We ran r2SCAN on r2SCAN+rVV10 geometries on a surface Ru atom (bonded to O and 9 Ru, and to C of the adsorbate; 1.1 Å below the adsorbate-free surface's top heavy atom; one of 2 alike) beside intact adsorbed CH3 on Ru(0001)-(2×2) with 0.25 ML of O in hcp sites (adsorbed at an areal density of 0.99/nm²) and found that its atoms-in-molecules (AIM) charge on Ru in the ground state is 0.30 e and its Bader charge on core-ionised Ru, counting the hole's positive charge is -0.01 e.